Calculated properties

With DFT-HSE06, we obtain for a complex of a Ca substitutional on Hf and a Zr substitutional on Hf in monoclinic hafnium oxide (P2$_1$/c) (charge -1, spin 1/2, about C1 symmetry, nucleus: O with 1 O at 2.13 Å and 4 Hf at 2.21 to 2.34 Å, 2.13 Å from the atom with the most spin) (remark: this charge is never the stable one) a p-projected spin magnetization within the atom's PAW sphere of 0.299 electrons.